Computed values

DFT (r2SCAN) predicts that hexagonal Al3 C4 Hf2 in P6_3/mmc, No. 194 has an atomic volume of 11.7 Å^3/atom.

DFT-LDA predicts that orthorhombic ordered MnGa0.5Al0.5 in Pmmm, No. 47 (AFM, alternating (001) planes) has a total magnetic moment per atom of 0.00 μB per atom.

EAM (force field) predicts that trigonal Al2 Co1 in P-3m1, No. 164 (remark: doubtful: it relaxed to a cell whose proportions differ from the given one's by over 8%; without LO-TO splitting) has a maximum zone-center phonon frequency (no LO-TO splitting) of 285 1/cm.

DFT (r2SCAN) gives SiC in P-6m2 an electronic DOS in a window of about ±0.2 eV centered on the Fermi energy of 0.258 states/eV per atom, a mean Fermi speed of 11.46 10⁵ m/s and an energy relative to the P3m1 phase of 1477 meV atom⁻¹.